β-CSi, substitutional Zn on the C site, charge state +4, Zn relaxed off-center, resembling an interstitial–vacancy pair | HSE (remark: from a small supercell, whose images affect the defect strongly) | distance r(Zn–C) to the 3 nearest C atoms adjacent to Zn or to its site before relaxation: 2.14 Å | Zn–C stretching force constant for the 3 nearest C atoms among the neighbors of Zn and of its initial site: 4.3 eV/Å² | distance r(Zn–Si) to the 3 nearest Si atoms adjacent to Zn or to its site before relaxation: 2.27 Å | Zn–Si stretching force constant for the 3 nearest Si atoms among the neighbors of Zn and of its initial site: 8.4 eV/Å² | 4th shortest Zn···Si contact distance among Si atoms adjacent to Zn or to its initial position: 3.39 Å | Zn–Si stretching force constant for the 4th nearest Si among the neighbors of Zn and of its initial site: -0.1 eV/Å²
C (Fd-3m), Zn on C's site, charge +1, 3 unpaired electrons | r²SCAN | nearest-neighbor Zn–C distance (4 C atoms): 1.82 Å | Zn–C stretching force constant for the 4 nearest C neighbors: 18.5 eV/Å²